DFT-r2SCAN run on ZrCuP (P-6m2) finished: ε2 at 0.5 eV excluding the intraband (Drude) term = 67, ε2 at 0.75 eV excluding the intraband (Drude) term = 46, ε2 at 1 eV excluding the intraband (Drude) term = 36, ε2 at 1.25 eV excluding the intraband (Drude) term = 29, ε2 at 1.5 eV excluding the intraband (Drude) term = 24, ε2 at 2 eV excluding the intraband (Drude) term = 19
DFT-r2SCAN run on rhombohedral calcium iridium oxide (CaIrO3) (R-3c, #167) finished: ε2 at 3 eV excluding the intraband (Drude) term = 7.2, ε2 at 5 eV excluding the intraband (Drude) term = 3.3
DFT-r2SCAN run on tetragonal Zr5Rh4Zn intermetallic (P4/mmm, #123) finished: ε2 at 3 eV excluding the intraband (Drude) term = 11, ε2 at 5 eV excluding the intraband (Drude) term = 11
DFT-r2SCAN run on monoclinic Rh3PtGa2 intermetallic (P2/m, #10) finished: ε2 at 0.5 eV excluding the intraband (Drude) term = 101, ε2 at 0.75 eV excluding the intraband (Drude) term = 59, ε2 at 1 eV excluding the intraband (Drude) term = 39, ε2 at 1.25 eV excluding the intraband (Drude) term = 29, ε2 at 1.5 eV excluding the intraband (Drude) term = 26, ε2 at 2 eV excluding the intraband (Drude) term = 21